Computed values

compound; symmetry; system; theory; remark; result
alpha-Al2O3; R-3c; Y on Al's site next to Y on Al's site, in its lowest form at each charge; HSE06 hybrid DFT; "the supercell may bias an open shell's anisotropy; not checked against measurements"; "Fermi level above EV at which the stable charge state changes between +1 and 0, for a hydrostatic volume change of -1.5% 0.604 eV; Fermi level above EV at which the stable charge state changes between +1 and 0, for a hydrostatic volume change of +1.5% 0.593 eV; (+1/0) charge transition level above the VBM at -2% biaxial strain in the (001) plane 0.574 eV; (+1/0) charge transition level above the VBM at +2% biaxial strain in the (001) plane 0.440 eV; CTL (+1/0) from the valence band edge at -1% strain, [100] uniaxial loading, most favourable orientation 0.604 eV; CTL (+1/0) from the valence band edge at +1% strain, [100] uniaxial loading, most favourable orientation 0.586 eV"
MgO; Fm-3m; defect pair of Sc at the Mg position and Ti at the Mg position, in its lowest form at each charge; HSE06 hybrid DFT; "the supercell may bias an open shell's anisotropy; not checked against measurements"; "Fermi level above EV at which the stable charge state changes between +1 and 0, for a hydrostatic volume change of -1.5% 5.692 eV; Fermi level above EV at which the stable charge state changes between +1 and 0, for a hydrostatic volume change of +1.5% 5.656 eV; defect level (+1/0) above Ev with -2% biaxial strain in the (001) plane, in the energetically preferred orientation 5.633 eV; defect level (+1/0) above Ev with +2% biaxial strain in the (001) plane, in the energetically preferred orientation 5.620 eV; CTL (+1/0) from the valence band edge at -1% strain, [110] uniaxial loading, most favourable orientation 5.629 eV; CTL (+1/0) from the valence band edge at +1% strain, [110] uniaxial loading, most favourable orientation 5.613 eV"